DFT results

r²SCAN+rVV10 run on amorphous InGaZnO4 with 6.9 OH per nm², gain peak (mostly the O-H stretch of hydrogen-bonded OH bonded to Ga and In) in the infrared difference spectrum (after less before, reacting groups only, field normal to the surface, 20 cm-1 line width) of the step O-H* + O-AlCl2* → (O)2AlCl* + HCl (earlier: AlCl3 monomer binds at O-H and loses Cl as HCl), 1.2 nm² cell (remark: such values missed their lab check in r2SCAN+rVV10; one small patch, and a learned potential made the glass; other bonds also changed, which the equation doesn't show; the product may have lower forms) finished: harmonic normal-mode frequency = 2956 1/cm
BEEF-vdW on rev-vdW-DF2 geometries run on clean GaN(101̄0), ordered monolayer of the thiol C12H10S (R-SH → RS* + H*, R = biphenyl-4-yl, H* on a surface anion), coverage 4.06 molecules nm⁻², 2 per surface cell (remark: this kind of calculation missed its lab check; such changes were mostly too negative) finished: ΔWF upon coating (vacuum-level offset, band bending not included) = -0.53 eV
DFT-HSE06 run on interstitial O near the interface of amorphous Al2O3 on bixbyite In2O3(001), 2.7 Å into the amorphous Al2O3 from interface 2, bonded to 1 Al + 1 In + 1 O at charge +2, bonded to 2 Al + 2 In at charge -2, Fermi level at the VBM of bixbyite In2O3, against O2 molecules (remark: one site in one model; its depth differs with its charge; not checked against measurements) finished: formation energy of the defect with charge q = +1 = -0.17 eV
HSE06 on r²SCAN geometries run on amorphous In-Ga-O with In:Ga = 1:2, O atom (bonded to 1 In and 2 Ga; 3.52 Å from the defect) at an O vacancy with one H 2.3 Å away (charge -1; as H on metal; the missing O was bonded to 1 In and 3 Ga; the metals nearest to the vacant site are Ga at 1.6 Å, Ga at 1.7 Å, Ga at 2.3 Å, In at 2.7 Å and Ga at 3.3 Å) (remark: such values missed their lab check; a learned potential made the glass; metals trap two of the electrons, and in HSE06 such forms are almost never as stable as charge +1) finished: electric quadrupole coupling constant C_Q of the O-17 nucleus = -4.67 MHz
HISS run on interstitial H in the near-interface region of a pseudomorphic In₀.₅Ga₀.₅As/InP(001) heterostructure, distance 8.9 Å into In₀.₅Ga₀.₅As from interface 1, bonding: 1 As at q = +1, 1 Ga at q = -1 (remark: one site in one model; shallow levels aren't counted) finished: q (E_VBM ≤ EF ≤ E_CBM, In₀.₅Ga₀.₅As) = 1 e
RPBE run on Hf segregant at the Ta-terminated Mo(110)/WC-type TaN(0001) coincidence interface, area per solute 1.05 nm², supercell with 15:14 surface cells, rotation angle 0.4°, in-plane strains in TaN of 1.4% and -0.7% (remark: the same calculation in r2SCAN missed its lab check; an idealized interface, with no sites tried inside the TaN) finished: Rice-Wang change in work of separation per solute atom, solute on the Mo fracture surface (negative if embrittling) = -0.77 eV
ωB97M-V//r²SCAN+rVV10 run on α-AlF3(01-12) at its sixfold site, ligand transfer F* + NbCl5 → Cl* + NbFCl4, which hands Cl to a top Al atom (originally bonded to 6 F), 1.92 nm² cell (remark: r2SCAN+rVV10 missed its lab check on barriers; a higher saddle may lie on the way; a lower path may exist; a more strongly bound state lies off this path) finished: effective barrier including desorption, defined as the largest rise from any state to a later state = 1.85 eV
LDA on r²SCAN+rVV10 geometries run on freestanding (110)-oriented tetragonal HfO₂ (P42/nmc) thin film with a thickness of 6 cation layers, 1 O replaced with 1 NH per face per 26 Å² surface unit cell, indices based on a 3.6 × 3.6 × 5.2 Å unit cell (remark: not checked against measurements; the film left that phase as it relaxed, and what it became depends on the search) finished: slab excess energy over the bulk crystal and isolated NH₃ and H₂O at 0 K, divided by the combined area of both faces = 2.140 J/m^2
DFT-r2SCAN run on GaAlAs₂ (P-4m2) at a substitutional C doping level of 1.4×10²¹/cm³ (6.25% of As positions), ordered alloy supercell, periodic charge-neutral doping, pristine r2SCAN lattice constants, SOC not included (remark: not checked against measurements) finished: ratio of free-hole concentration to dopant concentration = 1
DFT-r2SCAN run on Pb₂ZrTiO₆ in R3m, #160, lead-site rhodium, at the 3a Wyckoff position with 9 O nearest neighbours, average distance 2.77 Å (remark: the spin is unsure) finished: number of unpaired electrons in the +4 charge state = 3, number of unpaired electrons in the +2 charge state = 1, number of unpaired electrons in the +1 charge state = 0.0, number of unpaired electrons in the 0 charge state = 1, number of unpaired electrons in the -1 charge state = 0.0, Rh site-projected magnetic moment inside the PAW augmentation sphere, defect charge +4 = 1.64 Bohr magnetons
rev-vdW-DF2 run on reaction Ru(C2H5)Cp(CO)2* → RuCp(CO)2* + C2H5* on Ru(10-15) precovered with 4.1 C2H5 per nm², lateral cell area: 1.69 nm² (remark: this method missed its lab check on clean surfaces' barriers; it binds differently on the clean surface) finished: ETS(covered) − ETS(clean), both relative to the gas phase = 1.08 eV
r²SCAN+rVV10 run on fluorinated bixbyite Y₂O₃(111) with 9.3 F/nm², etch step HCl(g) → Cl (on 1 Y) + H (on 1 O) (HCl splitting its H-Cl bond, starting over Y and O), A = 1.94 nm² per surface cell (remark: not checked against measurements; the surface has many forms, and lower ones may exist) finished: energy change from the separated reactants to the product = -1.70 eV
DFT-r2SCAN run on Os₂Al₃ in I4/mmm, #139, free-standing wire, 0.44 nm across and running along [110],, modeled as a periodic Al₃Os₂ cell of 5 atoms (remark: not checked against measurements; partly reconstructed from the ideal cut; magnetic here, unlike the bulk, perhaps spuriously) finished: energy per atom relative to the bulk crystal at 0 K = 2.016 eV/atom, energy relative to bulk, normalised to the nominal surface area (T = 0 K) = 2.63 J/m^2
PBE0-D4//rev-vdW-DF2 run on solid Ba2(C9H19N4)4 (C9H19N4 has SMILES CC(=CC(C)=NN(C)C)[N-]N(C)C), molecular crystal, sp. gr. P1̄, Z(primitive) = 1 (remark: the same calculation in rev-vdW-DF2 missed its lab check on differences between like compounds; melting and decomposition are ignored; this method overstates metal-organics' vapor pressures, on average over tenfold; a very soft mode may overstate the entropy and pressure) finished: log10 of the vapor pressure in Pa at 25 °C = -5.4, log10 of the vapor pressure in Pa at 175 °C = 3.6, log10 of the vapor pressure in Pa at 225 °C = 5.4, log10 of the vapor pressure in Pa at 275 °C = 6.8, T_sub(P_vap = 1 Torr) = 413 K
DFT-HSE06 run on interstitial H in the near-interface region of a pseudomorphic In₀.₅Ga₀.₅P/GaAs(001) heterostructure, depth 7.1 Å in GaAs from interface 1, 1 As + 1 Ga neighbours for q = +1, 1 Ga for q = -1 (remark: one site in one model) finished: total spin moment in charge state -1 = 0.00 Bohr magnetons, closest-neighbor bond length of the H atom, to Ga, charge state -1 = 1.670 angstrom, IAO charge of the H atom, charge state -1 = -0.19 e
DFT-HSE06 run on 4H-SiC in P6₃mc, #186, silicon-site vanadium paired with carbon-site chlorine, 4H polytype, charge +2, spin 1, on the quasi-cubic site of C and the quasi-cubic site of Si, about C3v symmetry, nucleus: V with 4 C at 1.98 to 2.41 Å and 1 Cl at 2.35 Å, part of the defect and with the most spin (remark: transition-metal guests' couplings missed their lab check; the orbital term is left out, and may be large) finished: isotropic part of the ⁵¹V A tensor = -103 MHz, axial anisotropy (A∥ − A_iso)/2 of the ⁵¹V hyperfine tensor = 41.2 MHz